{"compound": "LaNiGa3", "space_group": "I4mm", "method": "HSE06 hybrid DFT", "enthalpy of formation [eV atom⁻¹]": -0.69}
{"compound": "MnOsAl", "space_group": "P4/nmm, tetragonal", "method": "HSE12", "calculated electronic band gap [eV]": 0.00}
{"compound": "ordered Hf0.5Ti0.5GeO4", "space_group": "I-4, tetragonal", "system": "8 GPa", "method": "r2SCAN+D3(BJ)-ATM", "average high-frequency dielectric constant": 5.110, "orientationally averaged refractive index in the long-wavelength limit": 2.261, "extraordinary minus ordinary refractive index": -0.080}
{"compound": "FeB", "space_group": "P-6m2", "system": "+2.25% biaxial strain in the (11-20) plane, other dimensions held", "method": "DFT-LDA", "lowest optical-branch frequency at the BZ center (negative for an imaginary mode) [cm-1]": 547.9}
{"compound": "RbBaF3", "space_group": "R3c, rhombohedral", "method": "r2SCAN meta-GGA", "remark": "doubtful", "hole effective mass mh* harmonically averaged over directions [m_e]": 2.938}
{"compound": "ordered CdS0.75Se0.25", "space_group": "I4/mmm, tetragonal", "system": "+2% [100] uniaxial strain", "method": "DFT-LDA", "density of electronic states g(E) within roughly 0.2 eV on either side of the Fermi level [states/eV per atom]": 0.225}
{"compound": "Pb2GeSSe5", "space_group": "P3m1", "system": "on the lattice of Sn2GeSSe5", "method": "HSE12", "calculated electronic band gap [eV]": 0.00}
{"compound": "NiSnO3", "space_group": "R-3", "method": "MACE-MPA-0 (machine-learned potential)", "mean atomic volume [Å³ per atom]": 11.5}
{"compound": "NaAlS2", "space_group": "P-3m1, trigonal", "method": "TASK", "remark": "doubtful", "hole effective mass mh* harmonically averaged over directions [m_e]": 0.984}
{"compound": "Rb3BAs2", "space_group": "C2/c, monoclinic", "method": "PBEsol+D3", "calculated direct gap Eg,dir [eV]": 1.676}
{"compound": "CsTaOBrF3", "space_group": "P1, triclinic", "method": "RS-DDH+SOC", "calculated electronic band gap [eV]": 5.58}
{"compound": "Cu2ZnBr4", "space_group": "P-42m", "method": "PBEsol+D3(BJ)-ATM", "remark": "doubtful", "average high-frequency dielectric constant": 5.058, "orientationally averaged refractive index in the long-wavelength limit": 2.249}
{"compound": "HfNbN2", "space_group": "P-6m2, hexagonal", "system": "(1+1) SL", "method": "r2SCAN meta-GGA", "intrinsic resistivity at 300 K [μΩ cm]": 34.9}
{"compound": "KNO3", "space_group": "R3m, rhombohedral", "method": "DFT (PBEsol)", "enthalpy of formation [eV atom⁻¹]": -1.12, "experiment": "KNO3 (rhomb): formation enthalpy -494.5 kJ/mol (298 K)"}
{"compound": "ordered In0.5Ga0.5VO4", "space_group": "C2/m, monoclinic", "method": "PBEsol+U", "incompressibility [GPa]": 92}
{"compound": "PtGaGe", "space_group": "F-43m, cubic", "method": "DFT-LDA", "remark": "without LO-TO splitting", "highest optical phonon frequency at Γ [cm-1]": 172}
{"compound": "W2CuGa", "space_group": "Pmmm, orthorhombic", "method": "r2SCAN meta-GGA", "mean atomic volume [Å³ per atom]": 14.5}
{"compound": "ordered GaAs0.8Sb0.2", "space_group": "R3m, rhombohedral", "system": "1.5 GPa", "method": "PBE0", "calculated direct gap Eg,dir [eV]": 1.195}
{"compound": "MgTi2Mo", "space_group": "P4/mmm, tetragonal", "method": "vdW-DF3-opt2", "density of electronic states g(E) within roughly 0.2 eV on either side of the Fermi level [states/eV per atom]": 1.069, "mean Fermi speed [10⁵ m/s]": 2.580}
{"compound": "BeZnPbTe3", "space_group": "Cc", "system": "on the lattice of BeZnCdTe3", "method": "SevenNet-l3i5 (machine-learned potential)", "remark": "without LO-TO splitting", "highest optical phonon frequency at Γ [cm-1]": 374}
{"compound": "Pd6GeSi2", "space_group": "P-6", "method": "r2SCAN meta-GGA", "300 K lattice-scattering resistivity in the basal plane [μΩ cm]": 20.43, "phonon-limited electrical resistivity ρc at 300 K [μΩ cm]": 20.10, "EPC constant λ": 0.313, "electron MFP at 300 K [nm]": 10.15}
{"compound": "Be3HgTe4", "space_group": "P-43m, cubic", "system": "-1.5% equibiaxial strain in (110)", "method": "DFT (PBEsol)", "lowest optical-branch frequency at the BZ center (negative for an imaginary mode) [cm-1]": 49.61}
{"compound": "ordered Ge0.5Sn0.5O2", "space_group": "P2/c, monoclinic", "method": "r2SCAN meta-GGA", "calculated electronic band gap [eV]": 2.35}
{"compound": "La3Tl2Ga", "space_group": "P-3m1, trigonal", "method": "DFT (PBEsol)", "mean atomic volume [Å³ per atom]": 28.7}